{"formula": "bond-breaking step that turns adsorbed AlH3Cl into adsorbed AlH3 plus chlorine adatom on Al/Ir-terminated IrAl(110)", "xc": "r2SCAN+rVV10//rev-vdW-DF2", "remark": "this method puts whole depositions too far uphill; a bond is so stretched that an adsorbate may be little more than its pieces", "surface reaction energy ΔE, each adsorbate in its own cell [eV]": 0.38}
{"formula": "near-interface O dangling bond bonded to two Hf for a-HfO2 on 1L-WSe2", "case": "1.2 Å into the amorphous HfO2 from interface 2, total charge 0, reaction: O-H → bare O + H on a nearby anion", "xc": "HISS", "remark": "one path at one site in one model; may include a change elsewhere in the stack; not checked against measurements", "forward reaction barrier [eV]": 0.43, "activation energy for the reverse reaction, E_a,r [eV]": 0.26, "total-energy change from initial to final state [eV]": 0.17}
{"formula": "4H-SiC (P63mc) with Ga on 1.56% of the C sites (7.6×10²⁰ cm⁻³)", "case": "periodic array of neutral dopants, site beside 4 Si (hexagonal), at the undoped r2SCAN lattice, site symmetry 3m, no spin-orbit coupling", "xc": "HSE06 on r2SCAN geometries", "remark": "not checked against measurements; another form is close in energy, and other methods may prefer it", "calculated mean energy of the lowest minority-spin Ga p level in the gap (above the valence band edge) [eV]": 0.90, "calculated bottom of the lowest minority-spin Ga p level in the gap (above the valence band edge) [eV]": 0.87, "calculated top of the lowest minority-spin Ga p level in the gap (above the valence band edge) [eV]": 0.91, "filling of the lowest minority-spin Ga p level in the gap [%]": 100, "share on Ga of the lowest minority-spin Ga p level in the gap [%]": 30}
{"formula": "alpha-quartz silica", "case": "pair made of a B substitutional on Si and a H interstitial, charge -1, spin 1/2, about C1 symmetry, nucleus: O with 2 Si at 1.60 to 1.63 Å, 2.35 Å from the atom with the most spin", "xc": "HSE06", "remark": "this charge is never the stable one", "¹⁷O A-tensor eigenvalue of smallest magnitude [MHz]": -23.9, "intermediate-magnitude principal value of the ¹⁷O hyperfine tensor [MHz]": -24.1, "largest-magnitude principal value of the ¹⁷O hyperfine tensor [MHz]": -36.0, "core-polarization contribution to the ¹⁷O isotropic hyperfine coupling constant [MHz]": 2.49}
{"formula": "adsorbed Sb cluster of size n = 4 on an isolated MoS2 monolayer with a 1/16 fraction of S vacancies in its top S plane", "case": "energetically preferred 3D or upright adsorption geometry", "xc": "r2SCAN+rVV10", "r_min(Sb-Sb) within the cluster [Å]": 2.69, "d_min to surface Mo [Å]": 2.71, "net Bader charge of the cluster [e]": 0.42, "Hirshfeld-partitioned net spin moment on the supported cluster [μB]": 0.0, "energy to detach the cluster from the support with its shape held frozen (positive if bound) [eV]": 3.73}
{"formula": "wurtzite-type GaN with lanthanum substituted on 33.3% of the cation sites", "case": "(0001) thin film under 0% biaxial strain, one quasirandom Ga32La16N48 supercell", "xc": "r2SCAN", "remark": "not checked against measurements", "longitudinal acoustic velocity along c (open circuit) [km/s]": 5.86}
{"formula": "Al at the Σ5 (001) twist grain boundary in bcc Mo", "case": "substituting for Mo, 2.01 solute atoms per nm²", "xc": "PBEsol + Landauer transport", "remark": "the same calculation in r2SCAN missed its lab check on pure metals' clean boundaries; may not be converged", "excess specific resistance relative to the clean boundary [fΩ m²]": 0.050, "Sharvin-corrected specific resistance [fΩ m²]": 1.12, "R̄ [%]": 58.8, "Landauer conductance divided by cross-sectional area [×10¹⁵ S/m²]": 0.5245}
{"formula": "interstitial H near the a-SiO2/a-InGaZnO4 interface (model 2)", "case": "1.5 Å inside a-SiO2 from interface 1, O coordination number 1 (q = +1) and 1 (q = -1)", "xc": "HSE06", "remark": "one site in one model; its depth differs with its charge", "net spin polarization N↑ − N↓ in charge state +1 [μB]": 0.00, "shortest interatomic distance from the H atom to a bonded neighbour, O, charge state +1 [Å]": 0.970, "atomic charge of H in the intrinsic atomic orbital basis, charge state +1 [e]": 0.39}
{"formula": "Rh(CH3CH(CH2)CH3)(CO)2 adsorbate on the (Al,Rh)-terminated RhAl(110) slab", "xc": "rev-vdW-DF2", "net atoms-in-molecules (AIM) charge of the adsorbate [e]": -1.05, "Δφ on adsorption at 1.01 nm² per adsorbate [eV]": -0.03, "ω_max of the adsorbate (harmonic) [cm^-1]": 3046}
{"formula": "clean (-111) surface of monoclinic HfO2", "case": "recoil ejection of Hf from the surface, Hf bonded to 6 O atoms of the slab and 0.91 Å lower than the highest atom, initial velocity along the outward normal, 1.31 nm² supercell, T = 0 K", "xc": "r2SCAN+rVV10 on r2SCAN geometries", "remark": "not checked against measurements", "rigid dissociation energy for loss of neutral Hf (no atoms relaxed) [eV]": 24.94}
{"formula": "amorphous SiCN:H with a hydrogen content of 39 at.% (simulation cell Si36N22C28H54)", "case": "reaction Si-CH3 + H2S → Si-SH + CH4 of one molecule with one Si-CH3 bond, molecule in place before attack on Si with 1 N and 3 C ligands, at one bond of length 1.87 Å selected for a low TS, leaving C attached to 3 H and 1 Si at 111°, 111° and 112° relative to the bond", "xc": "r2SCAN+rVV10", "remark": "the glass is a bond-switching model", "net atomic charge on the attacked Si (Bader) [e]": 2.88, "q_Bader(leaving C) [e]": -0.71, "Bader effective charge of the S atom originating from the molecule [e]": 0.07, "Bader effective charge of the H atom that undergoes transfer [e]": -0.03}
{"formula": "gaseous VCl2⁻", "case": "quintet, anion of: vanadium dichloride", "xc": "ωB97X-D3(BJ)", "V–Cl distance (center to ligand) [Å]": 2.343, "θ(Cl–V–Cl) [degrees]": 180}
{"formula": "gas-phase reaction Nb(NtBu)H(NEt2)2 → Nb(NtBu)(NEt2) + HNEt2", "xc": "CCSD(T)//PBE0-D3(BJ)", "remark": "not checked against measurements; a ground state's spin is unsure", "reaction enthalpy ΔH_r at T = 298 K [kJ mol⁻¹]": 323.3}
{"formula": "H2 on O-precovered Rh(111) (9.9 O/nm²)", "case": "1.01 nm² surface supercell", "xc": "optB88-vdW//rev-vdW-DF2", "remark": "the same calculation in rev-vdW-DF2 missed its lab check on clean surfaces; the search may have missed a lower arrangement of the layer", "surface binding energy of the adsorbate, E_b (negative if bound) [eV]": -0.10}
{"formula": "amorphous In-Ga-Zn-O (In:Ga:Zn = 1:1:4)", "case": "O atom (bonded to 1 Ga and 3 Zn; 2.54 Å from the defect) at an O vacancy (charge +2; the missing O was bonded to 1 In and 3 Zn; nearest metals Zn at 2.4 Å, Zn at 2.4 Å, Zn at 2.4 Å, In at 2.6 Å and Zn at 3.1 Å)", "xc": "HSE06 on r2SCAN geometries", "remark": "such values missed their lab check; a learned potential made the glass; includes a lasting rearrangement of the glass", "nuclear quadrupole coupling constant C_Q of ¹⁷O [MHz]": 1.46}
{"formula": "B-tantala", "sg": "C2/c, monoclinic", "case": "P substitutional on Ta", "xc": "r2SCAN", "phosphorus Bader net charge at a total defect charge of 0 [e]": 3.90, "phosphorus Bader net charge at a total defect charge of -2 [e]": 2.44}
{"formula": "(20-23) twin interface in MoP (WC type)", "xc": "RPBE", "remark": "not checked against measurements", "work of separation [J/m²]": 3.03}
{"formula": "Σ59 (553)[1-10] symmetric tilt grain boundary in fcc Ir", "xc": "r2SCAN", "min. Ir-Ir interatomic distance, d_min [Å]": 2.52}
{"formula": "wz-AlN:Ca,Si with 4.17% Ca and 4.17% Si as percentages of all cation sites", "case": "unstressed, disorder represented by a single Al44Ca2Si2N48 quasirandom cell", "xc": "r2SCAN+rVV10", "longitudinal acoustic velocity along c (open circuit) [km/s]": 10.91}
{"formula": "amorphous In-Ga-Zn-O (In:Ga:Zn = 2:3:1)", "case": "O atom (bonded to 2 In, 1 Ga and 1 Zn; 3.13 Å from the defect) at an O vacancy (charge 0; the missing O was bonded to 1 In and 2 Ga; nearest metals Ga at 1.4 Å, Ga at 1.7 Å, In at 2.3 Å, Ga at 3.5 Å and Zn at 3.6 Å)", "xc": "HSE06 on r2SCAN geometries", "remark": "such values missed their lab check; a learned potential made the glass", "nuclear quadrupole coupling constant C_Q of ¹⁷O [MHz]": 2.89}
{"formula": "tetragonal (P42/nmc) Hf0.5Zr0.5O2:Gd with Gd at a cation-site fraction of 12.5% and compensating V_O at an O-site fraction of 3.12%", "case": "+2% biaxial strain relative to the polar phase's (111) plane, lowest-energy orientation for this phase, one Hf14Zr14Gd4O62 SQS cell", "xc": "r2SCAN+rVV10", "remark": "not checked against measurements; the tetragonal cell is distorted, and is tetragonal only on average", "average high-frequency dielectric constant ε_∞": 4.78}
{"formula": "an interstitial O2 molecule in amorphous In-Ga-Zn oxide (In:Ga:Zn = 2:1:2)", "case": "mean over sites beside voids", "xc": "HSE06 (relaxed in HSE06)", "remark": "a learned potential made the glass; not checked against measurements, and a related check on crystals missed", "effective Hubbard correlation energy U of the defect [eV]": 0.30}
{"formula": "gaseous ReBr5", "case": "name: rhenium pentabromide", "xc": "ωB97M-V//ωB97X-D3(BJ)", "remark": "the singlet is spin-contaminated, so the true gap is probably about twice this", "relative electronic energy of the singlet (triplet = 0) [eV]": 0.31}
{"formula": "Mg at the Σ9 (111)/(-1-15)[1-10] asymmetric tilt grain boundary in fcc Cu", "case": "one solute atom per 1.00 nm²", "xc": "RPBE", "remark": "only its sign in r2SCAN was checked against measurements", "solute-induced change in the work of separation per solute atom in the Rice-Wang model, lowest-energy site on either fracture surface (negative = embrittling) [eV]": -0.12}
{"formula": "otherwise H-covered Si(001)-2×1, with its top layer of Ge", "case": "band of the scissor of BH2 bonded to two Ge (one mode per cell) at the reacting site after the step B2H6(g) → BH3* + BH3(g) (at the two atoms of one dimer (bare Ge and bare Ge)), 2.4 nm² supercell", "xc": "rev-vdW-DF2", "remark": "the product may have lower forms", "harmonic vibrational frequency [cm^-1]": 1029}
{"formula": "dissociation of adsorbed SiH3OH into SiH2OH* and H* on Si-terminated t-WSi2(112) (tetragonal)", "xc": "harmonic transition-state theory on rev-vdW-DF2", "remark": "this method missed its lab check on barriers", "log10 of the forward rate constant in s⁻¹ at 200 °C": 8.4, "log10 of the forward rate constant in s⁻¹ at 300 °C": 9.0, "log10 of the forward rate constant in s⁻¹ at 400 °C": 9.4, "300 °C reverse rate constant per site at unit coverages, log10(k/s⁻¹)": 0.9, "log10 of the reaction probability per gas-surface collision at 300 °C": -2.6}
{"formula": "amorphous InZnO_x (In/Zn = 1/3)", "case": "H atom (neighbours Zn at 1.67 Å (which has 3 O), Zn at 1.68 Å (3 O); nearest O at 2.88 and 3.03 Å) at an O vacancy holding one H (charge +1; as H on metal; the missing O was bonded to 1 In and 3 Zn; nearest metals Zn at 1.9 Å, Zn at 1.9 Å, Zn at 2.5 Å, In at 2.7 Å and In at 3.3 Å)", "xc": "LAK on r2SCAN geometries", "remark": "such values missed their lab check, which had only other elements; a learned potential made the glass; the structure isn't a minimum in HSE06", "electric quadrupole coupling constant C_Q of the ²H nucleus [MHz]": 0.054, "asymmetry parameter of the nuclear quadrupole interaction": 0.62}
{"formula": "gas-phase negative ion formation via e⁻ + SiF2ClI → SiF2I + Cl⁻", "xc": "PBE0-D3(BJ)//ωB97X-D3(BJ)", "remark": "not checked against measurements", "thermodynamic threshold (T = 0 K) [eV]": 1.14}
{"formula": "Mg at the Cu/TiN coincidence phase boundary with (111) planes facing each other and N-terminated TiN", "case": "interfacial solute density of one atom per 0.66 nm², 4:3 surface cells in coincidence at 30°, TiN side strained by -2.4% and -2.4%", "xc": "RPBE", "remark": "not checked against measurements; an idealized interface, with no sites tried inside the TiN; the two sides sheared, so it depends on the coverage", "E_seg at the most favorable segregation site, relative to a substitutional site in bulk Cu (negative if bound) [eV]": -1.15}
{"formula": "bare α-Al2O3(0001)", "case": "surface O atom (bonded to 3 Al, and to Zn of the adsorbate; 0.1 Å below the adsorbate-free surface's top heavy atom; one of 2 alike) beside reacted ZnMe2 (split into CH3Zn (on O) and CH3 (on Al)), coverage 0.73 per nm²", "xc": "r2SCAN ΔSCF on r2SCAN+rVV10 geometries", "remark": "its lab check passed, but had no case like this; other products may be lower", "O 1s binding energy (referenced to the vacuum level of the adsorbate-free surface, calibrated to one measured line) [eV]": 535.41, "ΔBE(O 1s) vs. the substrate peak [eV]": 0.08, "O 1s core-level shift excluding final-state screening, relative to the same line of the substrate [eV]": 0.02, "screening component of the substrate-referenced oxygen 1s binding-energy shift [eV]": 0.06}
{"formula": "reaction 5 Al(CH3CH(CH2)CH3)3(g) + 2 Ni(CH2CHCH2)2(g) → Ni2Al3(s) + 2 Al(CH3CH(CH2)CH3)2(CH2CHCH2)(g) + 11 CH3C(CH2)CH3(g) + 2 CH3CCH(g) + 13/2 H2(g)", "xc": "CCSD(T) with measured sublimation enthalpies and rev-vdW-DF2's formation energy of the solid", "298 K reaction enthalpy [eV]": 5.50}
{"formula": "polar orthorhombic (Pca21) Hf0.5Zr0.5O2 with Al on 6.25% of the cation sites and W on 3.12% of the cation sites", "case": "stress-free, one quasi-random Zr15Hf14Al2WO64 cell", "xc": "LDA", "remark": "not checked against measurements", "average high-frequency dielectric constant ε_∞": 5.34}